First-principles data

When the gas-phase dissociation Mo(iPr)Cl5⁻ → MoCl5 + iPr⁻ is calculated with ωB97M-V//ωB97X-D3(BJ) (remark: not checked against measurements), the E<sub>diss</sub> at 0 K is 4.98 eV.
When O at the coincidence interface of Mo(110) with bcc Ta(110) (one solute atom per 0.63 nm², matched at 9:8 surface cells, rotated by 19.5°, Ta strained by 1.1% and 1.1%) is calculated with RPBE (remark: the same calculation in r2SCAN missed its lab check; an idealized interface, with no sites tried inside the Ta; an atom of the conductor has entered the other material), the effect of solute on work of separation, per solute atom, Rice-Wang (positive = cohesion-enhancing, negative = embrittling), Mo-side fracture surface carrying the solute is -1.75 eV.
When the reaction Hf(CO)* + CO(g) → Hf(CO)2* at a top Hf atom (originally bonded to 5 F and 1 O) on amorphous HfO<sub>2</sub> (6.7 F nm⁻²) (lateral cell area of 1.19 nm²) is calculated with r2SCAN+rVV10 (remark: not checked against measurements; a state may be metastable; one patch of a glass that a learned potential made; the surface is metastable, as it has a lower form), the reaction energy of the ligand's uptake is 0.12 eV.
When the process GeF<sub>2</sub>(NH<sub>2</sub>)<sub>2</sub>(g) + e⁻ → GeF(NH<sub>2</sub>)<sub>2</sub>(g) + F⁺(g) + 2e⁻ is calculated with B2GP-PLYP-D3(BJ)//ωB97X-D3(BJ) (remark: not checked against measurements), the thermodynamic threshold (T = 0 K) is 22.94 eV.
When the Co + Hf system (two neutral atoms in free space) (lowest electronic state found, relative to the separated-atom limit) is calculated with scalar-relativistic LDA (remark: not checked against measurements), the two-body interaction energy at 0.7 Å separation is 672.1 eV, the two-body interaction energy at 0.8 Å separation is 367.9 eV and the two-body interaction energy at 0.9 Å separation is 206.9 eV.
We ran PBE0-D3(BJ)//ωB97X-D3(BJ) on the gas-phase dissociative ionization e⁻ + SeO2F2 → SeOF2 + O⁺ + 2 e⁻ (remark: not checked against measurements) and found that its thermodynamic threshold (T = 0 K) is 15.93 eV.
When the gas-phase reaction Ir(acac)(cod) → Ir(acac) + cod (acac: acetylacetonate, cod: 1,5-cyclooctadiene) is calculated with a collision-limit estimate on ωB97M(2)//PBE0-D3(BJ) with Lindemann falloff (remark: not checked against measurements), the log10 of the upper-bound first-order rate constant (s⁻¹) at 300 °C under 100 Pa of N<sub>2</sub> is -26.0.
We ran r2SCAN+rVV10 on octafluorocyclobutane adsorbed on bare Ru(0001) (intact molecule, surface coverage 0.99 nm^-2) and found that its net Bader charge of the adsorbate is -0.10 e and its ΔΦ<sub>ads</sub> is -0.27 eV.
We ran r²SCAN on the Σ3 (112) symmetric tilt grain boundary about the [1-10] axis in CsCl-type NiAl, with Ti substituting for Ni (areal solute density 1.24 atoms/nm²) and found that its minimum Ti-Al internuclear distance is 2.52 Å, its minimum Ti-Ni internuclear distance is 2.72 Å, its Bader charge of the Ti solute is 0.97 e and its solute-induced expansion normal to the boundary (relative to the clean boundary) is 0.06 Å.
When the reaction Si-H + H2O → Si-OH + H2 of one molecule with one Si-H bond in hydrogenated amorphous SiCN with 39 atomic percent hydrogen (simulated as Si<sub>36</sub>N<sub>22</sub>C<sub>28</sub>H<sub>54</sub>) (mean value for 3 representative bonds) is calculated with PBE0-D3(BJ) on r2SCAN+rVV10 geometries (remark: the same calculation in r2SCAN+rVV10 missed its lab check on reaction energies; the glass is a bond-switching model), the reaction energy (relative to the gas-phase molecule and pristine glass, by-product in the gas phase, negative if exothermic) is -0.89 eV.
We ran harmonic transition-state theory on r2SCAN+rVV10//rev-vdW-DF2 on the surface reaction MoCl_ad → Mo_ad + Cl_ad on I/Mo(110) (I precoverage 6.2 atoms nm⁻²) (simulation cell of 1.12 nm² in the surface plane) (remark: the same calculation in rev-vdW-DF2 missed its lab check on clean surfaces' barriers; the barrier may be too high, as the path starts above the reactants' lowest state) and found that its log10 k<sub>fwd</sub> (s⁻¹) at 200 °C is 5.1, its log10 k<sub>fwd</sub> (s⁻¹) at 300 °C is 6.2, its log10 k<sub>fwd</sub> (s⁻¹) at 400 °C is 7.1 and its log10(k<sub>rev</sub>/s⁻¹) at 300 °C, per site at unit coverages is 5.0.
We ran transition-state theory on ωB97M-V//r2SCAN+rVV10 on the reaction [C2H2N3]* + Ru(EtCp)2 → EtCp* + [C2H2N3]Ru(EtCp) (Ru(EtCp)2 = bis(ethylcyclopentadienyl)ruthenium) at a full inhibitor layer of 1,2,4-triazole (bound by triazole + OH* → C2H2N3* + H2O; 3.4 per nm²) on amorphous SiO<sub>2</sub> film surface with an areal OH density of 4.1/nm² (at a gas pressure of 10 Pa, in a 1.45 nm² simulation cell) (remark: not checked against measurements; a higher saddle may lie on the way; from a constrained structure, not a true saddle; one patch of a glass that a learned potential made; the by-product is still bonded; the slab has a lower form; with estimated vibrations) and found that its log10 of the net rate per site in s⁻¹ at 150 °C, for this reaction in the absence of competing ones is -33.9, its log10 of the net rate per site in s⁻¹ at 250 °C, for this reaction in the absence of competing ones is -28.1 and its log10 of the net rate per site in s⁻¹ at 350 °C, for this reaction in the absence of competing ones is -24.1.
We ran CCSD(T)//ωB97X-D3(BJ) on the gas-phase dissociative ionization e⁻ + SbCl2(OEt) → SbCl2⁺ + OEt + 2 e⁻ (remark: not checked against measurements; a structure keeps a stray imaginary mode) and found that its thermodynamic threshold (T = 0 K) is 11.52 eV.
We ran HSE06 on a vacancy of Ge next to interstitial H in diamond-cubic Ge [Fd-3m] (net spin 0 μB at charge -1 and 1 μB at charge -2) (remark: the spin is unsure; other motions may carry the capture; such barriers missed their lab check, and real ones can be far lower) and found that its Marcus barrier for valence-band hole capture by the -2 charge state is 0.46 eV.
When the gas-phase reaction Cd(OMe)2 → CdH(OMe) + HCHO is calculated with CCSD(T)//PBE0-D3(BJ) (remark: not checked against measurements), the reaction enthalpy at 298 K is 63.4 kJ mol⁻¹.
We ran ωB97X-D3(BJ) on the gas-phase reaction HfCl4 + Si(OH)(OSiH3)3 → Hf(OH)Cl3 + SiCl(OSiH3)3 (second reactant: a molecular model of a lone silanol; surface modeled: silica) and found that its R_Hf–Cl (reacting bond in reactant 1) is 2.31 Å, its BO_Mayer(Hf–Cl) of the reacting bond in reactant 1 is 1.17, its atomic charge of Hf in the first reactant from Hirshfeld population analysis is 0.66 e, its Si–O bond length (reacting bond, second reactant) is 1.63 Å, its BO_Mayer(Si–O) of the reacting bond in reactant 2 is 1.34 and its Hirshfeld atomic charge of Si at the reaction center in reactant 2 is 0.61 e.